Simulation summary

r2SCAN+rVV10 run on triclinic Ge4SeS3 [P-1, #2], Hf at the Ge position (Hf_Ge), an ordered alloy, on the 2i site with 3 S neighbours at a mean 2.44 Å finished: net atomic charge of Hf from Bader analysis, defect charge state +2 = 2.16 e, net atomic charge of Hf from Bader analysis, defect charge state +1 = 1.96 e, net atomic charge of Hf from Bader analysis, defect charge state 0 = 1.94 e
r2SCAN+rVV10 run on chlorinated m-HfO2(-111) with 9.2 Cl/nm², top Hf atom (originally bonded to 4 O and 3 Cl) carrying 1 NH2 (the surface has 1 Cl fewer), 1.31 nm² cell (remark: a state may be metastable; includes the strain of a crowded layer) finished: atoms-in-molecules (AIM) Bader charge of Hf = 2.50 e, overall QTAIM (Bader) charge of the ligands = -0.57 e, outward relaxation of the Hf atom = 2.53 angstrom, shortest bond length between the Hf atom and the surface = 2.39 angstrom, number of remaining Hf–surface bonds = 4
r2SCAN+rVV10 run on HfO2(-111) (monoclinic, fluorinated surface, 18.3 F/nm²), top Hf atom (originally bonded to 6 F; already out on the surface, 6.3 Å from its lattice site) carrying 1 N2H4, in a rebuilt form of the surface, 1.31 nm² cell (remark: the surface has many rebuilt forms, and lower ones may exist; the surface is metastable, as it has a lower form) finished: atoms-in-molecules (AIM) Bader charge of Hf = 2.83 e, overall QTAIM (Bader) charge of the ligands = 0.17 e, outward relaxation of the Hf atom = -0.57 angstrom, shortest bond length between the Hf atom and the surface = 2.12 angstrom, number of remaining Hf–surface bonds = 4